formula, symmetry, case, observed, functional, remark, result
O6Sr2TiZr, #87, "(100) slab, 11.4 Å thick layer", -, DFT-LDA, -, ionization potential 6.4 eV
SiTi, -, "(010) thin film, ~10 Å thick, outermost Ti replaced by Mo", -, DFT-LDA, -, work function 4.6 eV
S4SnTi, #10, "nanosheet, layer number N = 1", -, vdW-DF, -, electron affinity 6.5 eV
GaAl5, C2/m, -, -, r2SCAN meta-GGA, -, density of states within about 0.2 eV of the Fermi level 0.378 states/eV per atom
Ge3SiTi2, #5, "(100) slab, 8.7 Å thick layer", -, r2SCAN meta-GGA, -, work function 4.3 eV
Y2O3, R-3c, "(0001) surface, 10.0 Å film", Y2O3 (Ia-3): electron affinity 1.84 eV, DFT (PBE), -, electron affinity 1.3 eV
WC-type CTa, #187, "(11-20) slab, 9.1 Å thick layer", -, DFT (PBE), -, density of states within about 0.2 eV of the Fermi level 0.540 states/eV per atom
Al2As2GaP, #156, "neutral interstitial Cu (Cu_i), 24-atom host supercell", -, DFT (PBE), doubtful, net spin moment of the cell 0.222 μB; largest spin moment on one atom 0.014 μB
GeO, #129, -, -, r2SCAN+rVV10, -, elastic constant C11 134.8 GPa; elastic constant C12 144.7 GPa; elastic constant C13 9.00 GPa; elastic constant C33 54.64 GPa; elastic constant C44 45.73 GPa
HfO4Ti, #141, "(110) slab, 7.2 Å thick layer", -, PET-MAD-S 1.6 (machine-learned potential), -, surface energy 1.2 J/m²
CsMn2P2, #139, "neutral Mn vacancy (VMn), 25-atom host supercell", -, DFT (PBEsol), -, mean outward shift of the defect site's first shell of neighbours -0.134 Å; largest shift of a host atom 0.189 Å
WMoS4, P-3m1, "Nb substituting for W, 1 in 6", -, r2SCAN+rVV10, doubtful, net spin moment of the cell 0.173 μB; largest spin moment on one atom 0.026 μB
Li2O6TeZr, #146, -, band gap 4.06 eV, HSEsol, -, computed widest gap near the Fermi level 4.665 eV; computed gap between filled and empty levels 4.665 eV
HfNbC2, R-3m, "neutral C vacancy, 28-atom cell, from the pure elements", -, r2SCAN meta-GGA, -, formation energy 1.0 eV
Ge6SiSn5, #157, "neutral interstitial Li (Li_i), relative to the pure elements, supercell of 36 atoms", -, DFT (PBE), -, formation energy -0.3 eV
3C-CSi, -, "(110) slab, H-capped slab of thickness 9.3 Å", -, PBE+D3(BJ), -, electron affinity 2.9 eV
orthorhombic tridymite (SiO2), C2221, "(110) surface, 8.8 Å film", -, DFT (PBE), -, mean distance to the nearest neighbour 1.604 Å; distance between the film's outermost nuclei 6.620 Å; shortest distance between two atoms 1.538 Å
Nb2SSe7W2, #156, "neutral W on the Nb site (WNb) (site 1 of 2), 48-atom host supercell", -, PBE+D3(BJ), -, density of states within about 0.4 eV of the Fermi level 0.349 states/eV per atom
HfO8Si2Zr, #119, "Bi dopant on a Si site (BiSi) (site 1 of 2), 1 in every 6 substituted", -, DFT (PBEsol), -, lattice constant a 6.614 Å; lattice constant c 6.135 Å; mean distance from the doped site to its 4 nearest neighbours 2.054 Å; change in volume per atom 3.411 %
Ga5P4As, Cm, "(010) surface, 7.9 Å film", -, WC, doubtful: it includes the strain energy of another functional's geometry, surface energy 0.8 J/m²
AuRb, #221, "(110) slab, 17.8 Å thick layer", -, PW91, -, computed band gap 0.8 eV
ClFLi2, #123, "(110) slab, 11.9 Å thick layer", -, r2SCAN+D3(BJ), "doubtful: the cells may differ in a second way, such as a distortion that only some of them made, so their differences needn't come from the stated change", ionization potential 7.9 eV
O9Pb3Ti2Zr, #35, "neutral Zr on the Ti site (ZrTi), relative to the pure elements, supercell of 30 atoms", -, DFT (PBEsol), doubtful: it includes the strain energy of another functional's geometry, formation energy -0.9 eV
BrCrS, -, nanosheet, -, HSE03, -, electron affinity 5.3 eV